clean W(110) surface, reaction WOCl4 → WOCl3* + Cl* at a full inhibitor layer of (dimethylamino)trimethylsilane (bound by SiMe3(NMe2) → SiC5H14N* + ½ H2; 2.0 per nm²), less one molecule per cell,, surface cell area 1.48 nm², p = 10 Pa by transition-state theory on rev-vdW-DF2//r2SCAN+rVV10 (remark: not checked against measurements; an upper limit; with estimated vibrations) → log10 of the net turnover frequency in s⁻¹ at 250 °C, neglecting competing reactions 4.1, log10 of the net turnover frequency in s⁻¹ at 400 °C, neglecting competing reactions 4.0, log10 of the net turnover frequency in s⁻¹ at 550 °C, neglecting competing reactions 4.0
a-Si2N2O with mixed termination (1.7 NH2 + 3.4 OH + 3.4 NH per nm²), reaction O-H* + MoOCl4 → O-MoCl4(OH)*, supercell area of 1.18 nm² by r2SCAN+rVV10 (remark: this method missed its lab check on barriers; a lower path may exist; its edge-sharing tetrahedra may be unusually reactive; one patch of a glass that a learned potential made; the slab has a lower form) → surface reaction barrier starting from the adsorbed state 1.10 eV, TS energy relative to separated reactants -0.04 eV
amorphous SiO2 surface bearing 4.1 OH groups per nm², reaction AlHMe2 → AlC2H6* + H* (AlHMe2 = hydridodimethylaluminium), supercell area of 1.45 nm² by r2SCAN+rVV10 (remark: one patch of a glass that a learned potential made; the slab has a lower form) → bond distance of the new H-Si bond in the final state 1.47 angstrom
Cu2O(100) with 5.6 bridging OH per nm² (a model of copper's native oxide), carrying the product of O-H* + Ru(dmpd)2 → O-Ru(dmpd)* + Hdmpd, reaction Ru(dmpd)* + H2 → RuH* + Hdmpd, 1.43 nm² cell by r2SCAN+rVV10 (remark: the precursor's own reaction is doubtful; the reference surface relaxed to a lower form) → dTS(H–C) of the bond formed in the reaction 1.70 angstrom, dTS(Ru–H) of the bond formed in the reaction 1.64 angstrom, H-H separation in the transition state, bond broken in the reaction 1.60 angstrom, lower bound for the imaginary normal-mode frequency of the first-order saddle point 587 cm-1
Si0.5Ge0.5(100) whose mixed Si-Ge dimers bear OH on Si and H on Ge, on alternating sides of the row, HfCl4 adsorbed, surface cell area 1.22 nm², p = 10 Pa by transition-state theory on rev-vdW-DF2//r2SCAN+rVV10 (remark: not checked against measurements; one random arrangement of the alloy) → log10 θeq of the intact molecule at 250 °C, neglecting reactions -4.0
amorphous Al2O3 surface bearing 7.2 OH groups per nm², reaction O-[C3H9Si]* + MoO2(acac)2 → O-MoO(acac)2(O[C3H9Si])* (MoO2(acac)2 = bis(acetylacetonato)dioxomolybdenum) at a full inhibitor layer of (dimethylamino)trimethylsilane (bound by SiMe3(NMe2) + H* → SiC3H9* + C2H7N; 2.7 per nm²), less one molecule per cell,, supercell area of 1.11 nm² by r2SCAN+rVV10 (remark: not checked against measurements; an unconfirmed saddle; crowded by its periodic images; one patch of a glass that a learned potential made; the slab has a lower form) → surface reaction barrier starting from the adsorbed state 2.53 eV
amorphous HfO2 with 6.7 OH per nm², carrying the product of O-H* + CoCp2 → O-Co(C5H5)* + CpH, reaction Co(C5H5)* + H2 → CoH(C5H5)* + H* (with that H on an atom that held the fragment), 1.19 nm² cell, gas at 10 Pa by transition-state theory on optB88-vdW//r2SCAN+rVV10 (remark: not checked against measurements; one patch of a glass that a learned potential made; the precursor's own reaction is doubtful; the reference surface relaxed to a lower form; with estimated vibrations) → log10 of the rate constant from the adsorbed state in s⁻¹ at 250 °C 2.6
clean Cu(111) surface, reaction Hf(OiPr)4 → C12H27HfO4* + H* (by C-H scission; Hf(OiPr)4 = tetraisopropoxohafnium) at a full inhibitor layer of acetic acid (bound by AcOH → C2H3O2* + ½ H2; 6.7 per nm²), less one molecule per cell,, supercell area of 1.48 nm² by rev-vdW-DF2//r2SCAN+rVV10 (remark: not checked against measurements; the inhibitors move aside, over an unknown barrier) → TS energy relative to separated reactants 0.31 eV, surface reaction barrier starting from the adsorbed state 1.03 eV, change in transition-state energy on inhibition, inhibited minus uninhibited, most favourable site on each surface 0.71 eV, reaction energy to the adsorbed products, relative to the separated reactants -0.30 eV
fully OH-covered 4H-SiC(0001) with one OH on each top Si site, tricarbonyl(2,3-dimethylbutadiene)ruthenium adsorbed, supercell area of 0.98 nm² by HSE06-D3(BJ)//r2SCAN+rVV10 (remark: not checked against measurements; on the hexagonally stacked one of this polytype's two terraces) → molecular adsorption energy (negative if bound) -0.62 eV
wurtzite CoO(0001) with 5.7 bridging OH per nm² (a model of cobalt's native oxide), reaction Ru(tmm)(CO)3 → Ru(tmm)(CO)2* + CO (Ru(tmm)(CO)3 = tricarbonyl(trimethylenemethane)ruthenium) at a full inhibitor layer of ethanol (bound by EtOH + OH* → C2H5O* + H2O; 5.7 per nm²), 1.40 nm² cell, gas at 10 Pa by transition-state theory on r2SCAN+rVV10 (remark: not checked against measurements; from a constrained structure, not a true saddle; the inhibitors move aside, over an unknown barrier; with estimated vibrations) → log₁₀ of the Arrhenius prefactor for the surface reaction starting from the adsorbed state, in s⁻¹, at 250 °C 13.0, log10 of the rate constant from the adsorbed state in s⁻¹ at 250 °C -30.5
TiN(111) + 1 ML O (next-layer N sites) + 1/3 ML H (on O), reaction O-H* + Hf(OiPr)4 → O-Hf(OiPr)3* + iPrOH (Hf(OiPr)4 = tetraisopropoxohafnium), supercell area of 1.62 nm² by r2SCAN+rVV10 → dTS(H–O) of the bond formed in the reaction 1.18 angstrom, dTS(Hf–O) of the bond formed in the reaction 2.16 angstrom, O–H separation at the saddle point for the bond that breaks 1.21 angstrom, Hf–O separation at the saddle point for the bond that breaks 2.08 angstrom, lower bound for the imaginary normal-mode frequency of the first-order saddle point 183 cm-1, zero-point energy of the transition state less that of the separated reactants -0.05 eV
amorphous InGaZnO4 surface bearing 6.9 OH groups per nm², reaction [C6H5N]H* + Ru(EtCp)2 → [C6H5N]Ru(EtCp)* + EtCpH (Ru(EtCp)2 = bis(ethylcyclopentadienyl)ruthenium) at a full inhibitor layer of aniline (bound by aniline + OH* → C6H6N* + H2O; 4.3 per nm²), surface cell area 1.16 nm², p = 10 Pa by transition-state theory on HSE06-D3(BJ)//r2SCAN+rVV10 (remark: not checked against measurements; from a constrained structure, not a true saddle; its electronic state is in doubt; one patch of a glass that a learned potential made; the final products' energy is unknown; the slab has a lower form; with estimated vibrations) → log10 of the net turnover frequency in s⁻¹ at 150 °C, neglecting competing reactions -76.0, log10 of the net turnover frequency in s⁻¹ at 250 °C, neglecting competing reactions -61.7, log10 of the net turnover frequency in s⁻¹ at 350 °C, neglecting competing reactions -52.0